Computed values

compound & system & theory & Wiberg bond index between tungsten and the oxo oxygen \\
\hline
[WO$_{4}$]²⁻(aq) & tetrahedral, singlet & ωB97M-V/SMD//B3LYP-D4 with no outer waters & 1.31 \\